Simulation summary

Formula  Case  Functional  Remark  C_Q (e²qQ/h) of ¹⁷O [MHz]  Asymmetry parameter η of the electric field gradient tensor
low-density amorphous InGaZnO4 (5.24 g/cm³)  O atom (bonded to 3 In; 3.81 Å from the defect) at an O vacancy holding one H (charge +1; as H on metal; the missing O was bonded to 1 In, 1 Ga and 1 Zn; nearest metals Zn at 1.9 Å, In at 2.2 Å, Zn at 2.7 Å, Ga at 2.9 Å and In at 3.2 Å)  DFT-r2SCAN  such values missed their lab check; a learned potential made the glass  4.61  0.66